[ωB97M-V/SMD//B3LYP-D4] second intermediate in the aqueous cleavage of the Mo-O bond of MoO₂(OH)-OMoO₂OH (a cluster model of MoO₃) by H₂O₂ (keeping its O-O bond), 3 further explicit waters, etchant at 1 mol/L, a path on which the metal first binds the new group; at this point: with the bond whole and a new group other than water on the metal: Wiberg bond order (WBO) of the molybdenum–oxygen bond to the leaving group = 0.65, charge of the central Mo in Knizia's intrinsic atomic orbital scheme = 1.90 e, leaving O atom charge (IAO) = -0.81 e